Computed values

Formula	Symmetry	Method	Result
monoclinic La4SiPS2	P2/m, #10	r²SCAN+rVV10	states at the Fermi level 0.27 per eV per atom
CrZrSe3	R-3	r²SCAN	log moment slope with log volume 0.25; hydrostatic bulk modulus 71.6 GPa
orthorhombic Fe2Ni3Rh	Cmmm, #65	r²SCAN+SOC	magnetic anisotropy constant 0.12 MJ/m³; magnetic anisotropy energy 0.010 meV per magnetic atom; magnetic anisotropy field 0.20 T; magnetic hardness parameter 0.26; bound on the energy product 209 kJ/m³; spin magnetisation 1.52 T
orthorhombic YSn3	Amm2, #38	r²SCAN	nearest neighbours (Sn–Sn) 2.93 Å; nearest neighbours (Y–Sn) 3.12 Å